Simulation summary

crystal & symmetry & theory & result \\
\hline
trigonal GeSi4Sn & P3m1 & PET-OMAD-S (machine-learned potential) & lowest optical phonon frequency at Γ (imaginary shown as negative) 52.36 cm⁻¹; orientation-averaged phonon thermal conductivity at room temperature 29.57 W/mK; κ_L (⊥ c, 300 K) 34.45 W/mK; κ_L along the c axis at room temperature 19.80 W/mK; average lattice thermal conductivity of the isotopically pure crystal at room temperature 33.10 W/mK \\
cubic HfRuRhGa intermetallic & F-43m & PET-OMat-S (machine-learned potential) & B_0 191 GPa \\